r2SCAN gives titanium vanadium antimonide (Ti2VSb) (P4_2/mmc) (no spin) a formation enthalpy of -0.3 eV atom⁻¹.